First-principles data

Compound	Symmetry	System	Functional	Remark	Result
MnGa	R$\bar{3}$m	Re$_\text{Mn}$ (site 1 of 3), 1 in every 13 substituted	r2SCAN+rVV10	doubtful	near-Fermi-level density of states (DOS, window half-width ≈ 0.4 eV) 0.613 states/eV per atom; spin polarisation in the vicinity of the Fermi level -30.80 %; total spin magnetic moment of the cell 36.74 Bohr magnetons; maximum atom-resolved spin moment 3.389 Bohr magnetons
Ca2Ag6Zn	P-3m1	Cu substituting for Ag, 1 in 18	PBEsol	-	near-Fermi-level density of states (DOS, window half-width ≈ 0.4 eV) 0.379 states/eV per atom
Mo6CdS8	R-3	Se substituting for S (next to 1 Cd and 3 Mo), 1 in 16	r2SCAN+D3(BJ)	-	near-Fermi-level density of states (DOS, window half-width ≈ 0.4 eV) 0.510 states/eV per atom
Zr$_{2}$TiVC$_{4}$	R3m	Cr$_\text{V}$, 1 in every 4 substituted	r2SCAN+rVV10	-	near-Fermi-level density of states (DOS, window half-width ≈ 0.4 eV) 0.239 states/eV per atom; spin polarisation in the vicinity of the Fermi level -7.21 %; total spin magnetic moment of the cell 1.855 Bohr magnetons; maximum atom-resolved spin moment 2.103 Bohr magnetons
YNiCuZn	R3m	neutral Y-on-Cu antisite, 32-atom cell	r²SCAN	-	near-Fermi-level density of states (DOS, window half-width ≈ 0.4 eV) 0.600 states/eV per atom
MnTi$_{2}$O$_{4}$	I4$_{1}$/amd	V$_\text{Ti}$ (q = 0), supercell of 28 atoms	PBEsol	-	near-Fermi-level density of states (DOS, window half-width ≈ 0.4 eV) 0.370 states/eV per atom; spin polarisation in the vicinity of the Fermi level -59.98 %; total spin magnetic moment of the cell 16.04 Bohr magnetons; maximum atom-resolved spin moment 3.816 Bohr magnetons
Zr$_{2}$WMoS$_{8}$	Pm	-	HSE06+D3(BJ)	-	near-Fermi-level density of states (DOS, window half-width ≈ 0.4 eV) 0.345 states/eV per atom
Ge3BiGaTe6	Cm	-	HSE06	doubtful: the average over energy may be far from the value at the Fermi level itself, and can even change the other way	near-Fermi-level density of states (DOS, window half-width ≈ 0.4 eV) 0.279 states/eV per atom
FeCo$_{4}$	P$\bar{6}$m2	-	HSE06	-	near-Fermi-level density of states (DOS, window half-width ≈ 0.4 eV) 0.473 states/eV per atom; spin polarisation in the vicinity of the Fermi level -53.74 %; maximum atom-resolved spin moment 3.104 Bohr magnetons
Pt$_{6}$Ge$_{3}$Si	C2/m	V$_\text{Pt}$ (q = 0) (next to 3 Ge, 4 Pt and 2 Si), supercell of 30 atoms	PBEsol	-	near-Fermi-level density of states (DOS, window half-width ≈ 0.4 eV) 0.350 states/eV per atom
Au5Ag6Sn	Immm	neutral Au vacancy (site 2 of 3), 36-atom cell	v2-sregTM	-	near-Fermi-level density of states (DOS, window half-width ≈ 0.4 eV) 0.289 states/eV per atom
NbMo$_{3}$Fe$_{8}$	P3m1	Ni$_\text{Fe}$ (site 4 of 4), 1 in every 24 substituted	PBEsol	doubtful: the cells may be in different spin or electronic states, so their differences needn't come from the stated change	near-Fermi-level density of states (DOS, window half-width ≈ 0.4 eV) 1.277 states/eV per atom; spin polarisation in the vicinity of the Fermi level 5.00 %; total spin magnetic moment of the cell 13.6 Bohr magnetons; maximum atom-resolved spin moment 1.089 Bohr magnetons
NiCo$_{2}$Te$_{4}$	I4$_{1}$/amd	-	TM	-	near-Fermi-level density of states (DOS, window half-width ≈ 0.4 eV) 0.436 states/eV per atom
La$_{3}$CoBi	R$\bar{3}$m	-	N12	-	near-Fermi-level density of states (DOS, window half-width ≈ 0.4 eV) 1.013 states/eV per atom
Sn$_{2}$Mo$_{2}$S$_{7}$Te	Cm	Ta$_\text{Mo}$, 1 in every 6 substituted	r2SCAN+D3(BJ)	-	near-Fermi-level density of states (DOS, window half-width ≈ 0.4 eV) 0.365 states/eV per atom
A15 Nb$_{3}$Si	-	Pd$_\text{Si}$, 1 in every 8 substituted	r²SCAN	-	near-Fermi-level density of states (DOS, window half-width ≈ 0.4 eV) 0.968 states/eV per atom
Heusler MnFe$_{2}$Si	-	As$_\text{Fe}$, 1 in every 16 substituted	r²SCAN	doubtful: the cells may be in different spin or electronic states, so their differences needn't come from the stated change	near-Fermi-level density of states (DOS, window half-width ≈ 0.4 eV) 0.691 states/eV per atom; spin polarisation in the vicinity of the Fermi level 67.11 %; total spin magnetic moment of the cell 27.01 Bohr magnetons; maximum atom-resolved spin moment 2.833 Bohr magnetons
Mo$_{2}$WZrS$_{6}$Te$_{2}$	Cm	-	HSE06+D3(BJ)	-	near-Fermi-level density of states (DOS, window half-width ≈ 0.4 eV) 0.287 states/eV per atom
WRu3Si2	P4/mmm	neutral N interstitial, 24-atom cell	TASK	doubtful	near-Fermi-level density of states (DOS, window half-width ≈ 0.4 eV) 0.333 states/eV per atom
Co$_{2}$ZnSn$_{4}$	R$\bar{3}$m	Zn$_\text{Co}$ (q = 0), supercell of 28 atoms	r²SCAN	-	near-Fermi-level density of states (DOS, window half-width ≈ 0.4 eV) 0.445 states/eV per atom
In2BiS	Fddd	-	r²SCAN	-	near-Fermi-level density of states (DOS, window half-width ≈ 0.4 eV) 0.290 states/eV per atom
Fe$_{6}$BGe$_{2}$	P$\bar{6}$2m	Si$_\text{Ge}$, 1 in every 6 substituted	r²SCAN	-	near-Fermi-level density of states (DOS, window half-width ≈ 0.4 eV) 0.441 states/eV per atom; spin polarisation in the vicinity of the Fermi level -61.69 %; total spin magnetic moment of the cell 40.91 Bohr magnetons; maximum atom-resolved spin moment 2.540 Bohr magnetons
V$_{14}$PdIr	Pm$\bar{3}$m	-	rSCAN	doubtful: the average over energy may be far from the value at the Fermi level itself, and can even change the other way	near-Fermi-level density of states (DOS, window half-width ≈ 0.4 eV) 1.161 states/eV per atom
C11b Ti$_{2}$Pd	-	Zr$_\text{Ti}$, 1 in every 18 substituted	SOGGA	-	near-Fermi-level density of states (DOS, window half-width ≈ 0.4 eV) 0.788 states/eV per atom